Calculations on a neutral Ge vacancy (next to 2 Ge, 2 Si, 7 Ti and 1 W) in WTi7Si5Ge3 (Pm) (32-atom cell) with HSE06 yield a near-Fermi-level density of states (DOS, window half-width ≈ 0.4 eV) of 0.486 states/eV per atom.